First-principles data

* AgMnSnSe4 (Imma, #74): r2SCAN magnetization M 0.56 μB/atom
* Sc2Co3Ni (P63/mmc, #194): r2SCAN magnetization M 0.57 μB/atom
* Ba5ZnI4 (I4/m, #87): r²SCAN+rVV10 magnetization M 0.00 μB/atom
* Rb2TcI5Br (I4mm, #107): r²SCAN+rVV10 magnetization M 0.00 μB/atom
* Co3Ir (P63/mmc, #194): r2SCAN magnetization M 1.62 μB/atom
* RbLi2MnCl6 (P1): r²SCAN+U+rVV10 magnetization M 0.40 μB/atom
* Ce2Pb3Bi3 (Pmmm, #47): r²SCAN+rVV10 magnetization M 0.00 μB/atom
* KOsONCl5 (P21/m, #11): r²SCAN+rVV10 magnetization M 0.00 μB/atom